First-principles data

* amorphous indium gallium oxide (1:2 In:Ga) with one O replaced by F, O site, first coordination shell in the undefected structure: 3 Ga at 1.88, 1.91, 1.95 Å: HSE06 (relaxed in HSE06) (remark: a learned potential made the glass; not checked against measurements; one site in one model) Fermi level, counted upwards from the conduction band minimum, at which the ion takes two electrons and parts into a neutral O vacancy and a distant ion (charge +1) 0.68 eV
* W(CO)₅(ads) → W(CO)₄(ads) + CO(ads) on W(110): r²SCAN+rVV10//rev-vdW-DF2 (remark: this method puts whole depositions too far uphill; a ligand is bound by another atom than usual) reaction energy (each species adsorbed separately) -0.75 eV
* reaction Ru(EtCp)2* → Ru(cyclo[C(CH2CH2)CHCHCHCH])(EtCp)* + H* on Al/Ru-terminated RuAl(110): harmonic transition-state theory on rev-vdW-DF2 (remark: this method missed its lab check on barriers) log10 of the forward rate constant in s⁻¹ (200 °C) 6.2, log10 of the forward rate constant in s⁻¹ (300 °C) 7.2, log10 of the forward rate constant in s⁻¹ (400 °C) 8.0, log10 of the reaction probability per collision from the gas (300 °C) -0.1
* tetragonal HfSiO₄ (space group I4₁/amd), La dopant on a Hf site next to a B dopant on a Si site, charge 0, Cs symmetry, local vibrational mode: the highest of 3: r2SCAN (remark: its lab check passed, but had no case like this) isotope shift of the harmonic wavenumber (¹⁰B in place of ¹¹B at the defect's B) 38.6 cm-1